Simulation summary

compound & space group & method & density [g/cc] & cohesive energy E$_c$ [eV per atom] \\
\hline
RuScPb2O6 & C2/m, monoclinic & DFT-r2SCAN & 8.47 & 5.17 \\